{"formula": "orthorhombic tantalum niobium phosphide (Ta3Nb5P8)", "sg": "Amm2, no. 38", "case": "neutral P vacancy defect (site 3 of 6), simulation box of 32 atoms", "xc": "HSE06", "calculated gap between filled and empty levels [eV]": 0.000}
{"formula": "triclinic manganese palladium oxide (MnPdO4)", "sg": "P-1, no. 2", "xc": "PBEsol", "calculated gap between filled and empty levels [eV]": 0.083}